Computed values

A15 V3Sb, germanium dopant on an antimony site, 1 out of 8 | BEEF-vdW (remark: doubtful: it includes the strain energy of another functional's geometry) | substitution energy -0.38 eV
Ca5Ir3O12 in P-62m, Bi substituting for Ir, 1 in 6 | GGA-PBEsol | substitution energy -0.47 eV
Co3NiAl4 in P4/mmm, neutral Al vacancy (next to 8 Co), 32-atom cell | PBEsol+U | density of states within about 0.4 eV of the Fermi level 0.366 states/eV per atom | spin polarisation near the Fermi level -20.42 % | largest spin moment on one atom 1.438 μB
BaAu2GaSi in Cmme, silver dopant on a gold site (4-fold site), 1 out of 12 | GGA-PBEsol | substitution energy 0.48 eV
TaAu, (101) film, about 12 Å thick ({111} on the underlying cubic axes) | HSE | work function 4.70 eV
PtCu6(10-11) surface in R-3m, 10.4 Å thin film | r2SCAN+D3(BJ) | density of states within about 0.2 eV of the Fermi level 0.324 states/eV per atom
HfSiO4 in I41/amd, Re substituting for Si, 12.5% Re | r²SCAN | net spin moment of the cell 3 μB | largest spin moment on one atom 1.361 μB
In2Ga4As3Sb3 in P31m, sulfur dopant on an arsenic site, 1 out of 9 | optB88-vdW (remark: doubtful: it includes the strain energy of another functional's geometry) | substitution energy -0.44 eV
Ag3AuSn4Sb4 in P-43m | MACE-MPA-0 (machine-learned potential) | transverse speed of sound in a polycrystal 0.661 km/s | elastic Debye temperature 74.71 K
Ag12Zn3Al in P4/mmm | LDA | density of states within about 0.4 eV of the Fermi level 0.295 states/eV per atom
stannite-type Cu2CdSnSe4, germanium dopant on a tin site, 1 out of 4 | r²SCAN | substitution energy 0.33 eV
Rh2Co3Ni in P3m1, (11-20) surface, 7.7 Å film | HSE | calculated band gap 0.00 eV
ScInS2(11-20) surface in P63/mmc, 3.7 Å thin film | PET-OMat-S (machine-learned potential) | surface energy 0.36 J/m2
Ru2Te3 in R-3 | HSE | energy of formation -0.30 eV/atom
Y2FeC4 in Ibam, neutral carbon-site vacancy (6-fold site), 28-atom simulation cell | GGA-PBEsol | mean outward shift of the defect site's first shell of neighbours -0.029 Å | largest shift of a host atom 0.215 Å
Sr2Pd3Ge in R-3m | r²SCAN | lattice constant a 5.766 Å | lattice constant c 12.73 Å